DFT results

crystal; space group; functional; modulus of rigidity (G) [GPa]; E [GPa]; Poisson's ratio σ; density [g/cc]; K [GPa]; elastic anisotropy index Aᵁ
trigonal iron thiogallate; -; r2SCAN+rVV10; 24.3; 61.2; 0.26; 3.85; 39.3; 1.9
triclinic Mo4K2O13; -; r2SCAN; 14.2; 36.9; 0.29; 3.91; 27.9; 1.4
Ni4Pt3; I4/mmm; r2SCAN; 94.7; 250; 0.32; 15.3; 232; 0.83
Zr2ON2; P1; r2SCAN; 99.4; 258; 0.30; 5.76; 212; 0.03
RuAgO4; I-4; r2SCAN; 7.4; 18.8; 0.28; 4.64; 13.8; 1.7
C14H19N3; P2_1; r2SCAN+rVV10; 4.5; 12.0; 0.33; 1.25; 11.3; 1.6
Ta2NbPd; P4/mmm; r2SCAN; 58.8; 161; 0.37; 13.5; 203; 0.27
Ba3Sb; Pnma; r2SCAN+rVV10; 9.8; 24.5; 0.24; 4.57; 15.3; 0.55
Ba3SrAu2; C2/m; r2SCAN+rVV10; 6.2; 16.2; 0.30; 5.36; 13.2; 0.32
C7H13ClOPdS; P-1; r2SCAN+rVV10; 7.5; 19.1; 0.27; 2.12; 13.9; 0.90
NiNb2S6; C2/m; r2SCAN+rVV10; 26.7; 67.1; 0.26; 4.25; 33.4; 4.7
IrScSr3O6; R-3c; r2SCAN; 67.4; 171; 0.27; 6.58; 125; 0.24